DFT results

crystal & symmetry & method & remark & result \\
\hline
SrNb3O6 & P6322, no. 182 & r2SCAN & with most of the surface rearranged & mean surface energy of the equilibrium morphology 1.27 J/m²; particle flatness (Wulff model) 1.22; elongation of the Wulff shape 1; Wulff shape sphericity Ψ 0.94; ΔE_f (5 nm particle) -2.721 eV per atom \\
Ta4Nb3Te14 & C2/m, no. 12 & r2SCAN+rVV10 & - & B_0 41 GPa \\
Al2SiSe & P-4m2, no. 115 & HSE06 & - & calculated band gap E_g 1.08 eV \\
(111)-oriented In4GeS4 surface & Pa-3, no. 205 & r2SCAN & may be polar & γ_surf 0.65 J/m² \\